Simulation summary

At the r²SCAN level, Lu2SSe2 (Immm) (-2% uniaxial strain along [001]) shows an electron effective mass m* of 0.37 m_e.

At the PBEsol level, Sr2SnAs2 (No. 71) shows a heat of formation of -0.86 eV atom⁻¹.

According to HSE06, InAlO3 (No. 161) has an orientationally averaged effective hole mass (harmonic average) of 2.768 m_e and a highest zone-center phonon frequency of the computed cell of 701.5 cm⁻¹.

According to PBEsol, PdIr2Si2 (No. 164) has a density of electronic states g(E) within roughly 0.2 eV on either side of the Fermi level of 0.551 states/eV per atom, an elastic constant C11 of 315.6 GPa, an elastic constant C12 of 214.1 GPa, an elastic constant C13 of 179.4 GPa, an elastic constant C33 of 253.3 GPa and an elastic constant C44 of 17.91 GPa.